Calculated properties

With r²SCAN+U+rVV10, we obtain for Cu₃BrCl₃ (P6₃/m, hexagonal) a Cu–Cl nearest-neighbor distance of 2.25 angstrom and a Cu–Br nearest-neighbor distance of 2.40 angstrom.
Calculations on ZnCs₂SiTe₄ (Fddd, orthorhombic) with r²SCAN+rVV10 yield a Si–Te nearest-neighbor distance of 2.52 angstrom, a Zn–Te nearest-neighbor distance of 2.66 angstrom and a Cs–Te nearest-neighbor distance of 3.90 angstrom.
Calculations on AuLaSi (P-6m2, hexagonal) with r2SCAN yield an Au–Si nearest-neighbor distance of 2.51 angstrom and a La–Si nearest-neighbor distance of 3.31 angstrom.
Calculations on MnMo₄V₅ (P4/mmm, tetragonal) with r2SCAN yield a V–Mn nearest-neighbor distance of 2.63 angstrom and a V–Mo nearest-neighbor distance of 2.63 angstrom.
Calculations on Sc4CSe2 (Cmmm) with r2SCAN yield a Sc–C nearest-neighbor distance of 2.25 angstrom and a Sc–Se nearest-neighbor distance of 2.65 angstrom.
Calculations on Co₈Y₃ (Im-3m, cubic) with r2SCAN yield a smallest cobalt–cobalt separation d_min of 2.43 angstrom and an Y–Co nearest-neighbor distance of 2.80 angstrom.
With r2SCAN, we obtain for ScTiNiCu (F-43m) a Sc–Cu nearest-neighbor distance of 2.69 angstrom, a Sc–Ni nearest-neighbor distance of 2.69 angstrom and a Ti–Ni nearest-neighbor distance of 2.69 angstrom.
With r2SCAN, we obtain for Pt₆CrMo (P4/mmm, tetragonal) a Mo–Pt nearest-neighbor distance of 2.75 angstrom, a smallest platinum–platinum separation d_min of 2.75 angstrom and a Cr–Pt nearest-neighbor distance of 2.77 angstrom.